DFT results

A Ga atom (bonded to 4 O at 1.83 to 1.86 Å) (the lower in coupling of 2 such) in InGaZnO4 in a low-density amorphous state at 4.75 g/cm³ (undefected host, quenched structure no. 8) was studied in HSE06 on r2SCAN geometries (remark: such values missed their lab check; a learned potential made the glass), where its quadrupole coupling C_Q of ⁷¹Ga equals -17.4 MHz.